## Li3PtH6 [P-3m1]
DFT (r2SCAN) results
density of H s states at the Fermi level: 0.058 per eV per atom of any kind

## ScMg$_{2}$H$_{7}$ [I4/mmm]
DFT (r2SCAN) results
density of H s states at the Fermi level: 0.004 per eV per atom of any kind